Computed values

LaF3(0001), ligand transfer F* + TiCl4 → Cl* + TiFCl3, which hands Cl to a top La atom (originally bonded to 9 F; already with 2 Cl in place of as many F), 1.33 nm² cell by r2SCAN+rVV10 → ΔZPE of adsorption before reaction 0.03 eV
bare β-Si3N4(0001), reaction SiH2(NEt2)2 → SiH2(NEt2)* + NEt2* (dissociative adsorption), 1.50 nm² supercell by r2SCAN+rVV10 (remark: that state lies past the path's highest saddle) → zero-point correction to the adsorption energy of the unreacted molecule 0.06 eV
dimerized Si(100)-(2×1), θ(H) = 1 ML, one H on every dimer atom, reaction Si-H* + CoCp(CO)2 → Si-Co(CO)2* + CpH (ligand exchange on a hydrogen-ended surface), 1.18 nm² surface cell by r2SCAN+rVV10 → zero-point correction to E_ads before reaction 0.01 eV, difference in zero-point energy between the separated products and the separated reactants (products minus reactants) 0.01 eV
bare (110) surface of rutile GeO2, etch step *GeF3 + HF(g) → *GeF3-F + H (on 1 O) (HF splitting its H-F bond; once the site has reacted with 3 HF), 1.07 nm² surface cell by r2SCAN+rVV10 (remark: sensitive to the slab's thickness) → ΔZPE for reactant adsorption 0.08 eV, ZPE(product) − ZPE(separated reactants) 0.13 eV
clean Ge(001)-2x1, reaction SnCl2(g) → SnCl2* (addition to dangling bonds; the Sn atom bridges the two sites) at neighbouring atoms of two dimers in one row (bare Ge and bare Ge), 2.56 nm² surface cell by r2SCAN+rVV10 (remark: one of the step's bonds has already formed) → zero-point correction to E_ads before reaction 0.03 eV
clean (111) surface of bixbyite Y2O3, ligand transfer O* + COF2 → O-COF* + F*, which hands F to a top Y atom (originally bonded to 5 O), 1.94 nm² surface cell by r2SCAN+rVV10 → ΔZPE of adsorption before reaction 0.05 eV, ZPE(product) − ZPE(separated reactants) 0.05 eV
α-cristobalite SiO2(101) slab with 4.9 single Si–OH groups per square nanometer of surface, reaction Al-O-H* + SiH(NMe2)3 → Al-O-SiH(NMe2)2* + HNMe2 (next cycle's ligand exchange; following O-H* + AlMe3 → O-AlMe2* + CH4 and then O-AlMe2* + H2O → O-AlMe(OH)* + CH4 and then O-AlMe(OH)* + H2O → O-Al(OH)2* + CH4; the grafted Al is bonded to one O and one OH of the surface), 1.63 nm² supercell by r2SCAN+rVV10 (remark: the starting surface has a lower form) → zero-point correction to the adsorption energy of the unreacted molecule 0.00 eV, ΔZPVE from isolated reactants to isolated products 0.01 eV
hydroxylated wurtzite ZnO(10-10), with 3.0 terminal OH, 3.0 bridging OH and 3.0 H2O per nm², etch step *Zn + *OH + HI(g) → *Zn-I + H2O(g) (HI turning OH into H2O), 1.34 nm² cell by r2SCAN+rVV10 → ΔZPE for reactant adsorption 0.04 eV, zero-point correction ΔE_ZPE to the energy of reaction from isolated reactants to isolated products 0.08 eV